First-principles data

Nb2WMo6 (C2/m), (100) surface, 12.1 Å film | DFT (PBEsol) | WF 4.03 eV